DFT results

[r2SCAN+U] MgMn2Ge4O12 (space group C2): Vzz(Mg) = 1.57 ×10²¹ V/m², EFG asymmetry (Mg) = 0.93, Mg quadrupolar coupling magnitude = 7.56 MHz, highest-frequency Mg NQR line = 2.02 MHz
[r²SCAN] Zr2Cu2Si2AsP (space group P4mm): Vzz(As) = 11.7 ×10²¹ V/m², EFG asymmetry (As) = 0.00, As quadrupolar coupling magnitude = 87.9 MHz, highest-frequency As NQR line = 43.9 MHz, Vzz(P) = 3.18 ×10²¹ V/m², EFG asymmetry (P) = 0.00